B3 Nb1 (C2/c, #15), W-for-Nb substitution, x_W = 8.33% by DFT-r2SCAN => a 5.343 Å, cell length b 3.073 Å, c 16.80 Å, ⟨d⟩ from the doped site to its 12 NNs 2.426 Å, change in cell volume per atom -0.481 %
Sr4In2N (I41/amd), Hf substituting for Sr (13-fold site), 1 in 16 by DFT-r2SCAN => a 5.227 Å, c 29.88 Å, mean separation between the doped site and its nearest neighbour (NN) 1.947 Å, change in cell volume per atom -3.023 %
Nb6WIr (Amm2), neutral H interstitial, 32-atom cell by r²SCAN+SOC => N(E) within ~0.4 eV of E_F 0.619 states/eV per atom
Eu1 Pd3(111) slab (Pm-3m, #221), 4.7 Å thick by DFT-HSE06 (remark: doubtful: it includes the strain energy of another functional's geometry) => specific surface energy 1.0 J m⁻²
Ag1 Ga8 Mg2 (P4/mmm, #123), neutral Ga antisite on the Mg site, 33-atom host supercell by MS-PBEl => N(E) within ~0.4 eV of E_F 0.367 states/eV per atom
Al3 Fe1 Sc4 (P4/mmm, #123) by DFT-PBEsol => N(E) within ~0.4 eV of E_F 0.478 states/eV per atom
ordered W1.5Mo1.5Al(10-10) slab (R32, #155), 4.0 Å thick by DFT-r2SCAN => work function 4.3 eV
Au3 Ba2 Sn1 Zn4 (C222, #21), Cu-for-Zn substitution (site 2 of 3), sublattice concentration 1/12 by r²SCAN+rVV10 => substitution energy E_sub 0.6 eV
Al3 In3 S1 Se1 Te4 (Cm, #8) by r²SCAN+D3(BJ) => average volume per atom 32 Å^3/atom
Al11 Mn6 Tl1 (P-1, #2), well-separated dopants by DFT (LDA) (remark: not the ground state; doubtful: it includes the strain energy of another functional's geometry) => energy of the pair relative to the two isolated defects -0.082 eV
As3 Ga3 In2 Sb2(010) slab (Cm, #8), 6.4 Å thick by DFT-HSE06 => ionization potential 5.1 eV
Ag1 Ba1 Sb1 Se3(110) slab (P2_1/m, #11), 11.3 Å thick by optB86b-vdW => ionization potential 4.4 eV
Ag2 Ga1 In1 Se1 Te3 (P1, #1) by PBEsol+D3(BJ) (remark: doubtful: it includes the strain energy of another functional's geometry) => enthalpy of formation -0.2 eV/atom
Ac1 Br1 F1 I1, neutral I antisite on the Br site in a sheet, 36-atom host supercell by DFT-HSE06 => thickness between the outermost atoms 4.594 Å, mean radial displacement of the defect's first coordination shell (positive outward) -0.005 Å, max. displacement of host atoms 0.032 Å
La4 Pt4 Sr1 (I4/m, #87) by SevenNet-l3i5 (machine-learned potential) => average volume per atom 32 Å^3/atom
Bi4 Br3 I1 Pb8 (R-3m, #166) by PET-MAD-S 1.6 (machine-learned potential) => elastic tensor component C44 15.85 GPa, maximum zone-centre vibrational frequency of the computational cell 102.1 cm^-1, excess enthalpy over a mechanical mixture of R-3m Pb2BiI and R-3m Pb2BiBr 3.812 meV per atom, Poisson's ratio (Voigt–Reuss–Hill average) 0.337, polycrystalline longitudinal elastic wave velocity v_l 2.386 km/s, speed of sound (shear waves, polycrystal) 1.184 km/s
Ca1 Sn2 Sr1 Te4 (P2/m, #10), neutral Sn antisite on the Te site (next to 2 Ca, 3 Sn and 1 Sr), 32-atom host supercell by DD-RSH-CAM (remark: doubtful: the moment doesn't fit the electron count, so bands are partly filled on this k-mesh) => calculated largest spacing between adjacent energy levels near the Fermi level 1.045 eV, calculated E_LUMO − E_HOMO 0.000 eV, net spin magnetic moment per cell 1 μ_B, maximum spin magnetic moment on a single atom 0.245 μ_B
Cd2SiO4 (Fddd), (001) surface, 5.9 Å film by DFT-r2SCAN => ionization potential 7.0 eV
La1 Pd1 Tl1 (P31m, #157), neutral La antisite on the Pd site (9-fold site), 27-atom host supercell by DFT-PBEsol => N(E) within ~0.4 eV of E_F 0.693 states/eV per atom
C1 Cd1 N2 (R-3m, #166), Cr-for-Cd substitution, sublattice concentration 1/8 by DFT-r2SCAN => net spin magnetic moment per cell 4 μ_B, maximum spin magnetic moment on a single atom 3.404 μ_B
PtPd3Bi8 (R-3), Cd substituting for Bi (next to 1 Bi and 3 Pd), 1 in 16 by DFT-PBEsol => substitution energy E_sub 0.5 eV
Pt4NiAlCo4 (Cmmm) by r²SCAN+rVV10 => enthalpy of formation -0.3 eV/atom
Al1 As7 Ga6 (R3, #146), neutral As vacancy (site 1 of 3), 42-atom host supercell by r²SCAN+rVV10 (remark: doubtful) => calculated largest spacing between adjacent energy levels near the Fermi level 0.687 eV
In1 Ir1 Rh1 Zr1 (I-4m2, #119), neutral Ir vacancy, relative to the pure elements, supercell of 32 atoms by DFT-HSE06 (remark: doubtful: it includes the strain energy of another functional's geometry) => E_f 2.3 eV
Ti2Ag (I4/mmm), (100) surface, 7.3 Å film by r²SCAN+D3(BJ) => calculated band gap E_g 0.0 eV
Ag1 Mg1 Se4 Zn2 (I-42m, #121) by DFT-r2SCAN => N(E) within ~0.4 eV of E_F 0.507 states/eV per atom
Ga1 Y3 Zn2, (110)-oriented slab, approximately 8 Å thick, with In on the outermost Ga sites by DFT (LDA) => work function 3.9 eV
Ru1 Ta1 Zr1 (I4mm, #107) by DFT-PBEsol => enthalpy of formation -0.4 eV/atom
As5 Ga7 Sb2 (Cm, #8) by DFT-r2SCAN => a 7.110 Å, cell length b 4.106 Å, c 23.59 Å
In3GaPSb3 (R3m), (11-20) surface, 4.4 Å film by DFT-r2SCAN => mean nearest-neighbor separation 2.616 Å, vertical distance between the film's topmost and bottommost nuclei 3.158 Å, minimum distance between any two atoms 2.493 Å
Co4 Fe2 Ni3 Pd1 (P1, #1) by PET-OMat-S (machine-learned potential) => average volume per atom 12 Å^3/atom
monoclinic Ba2BiSbO6(010) slab, 9.0 Å thick by DFT-r2SCAN => electron affinity χ 3.8 eV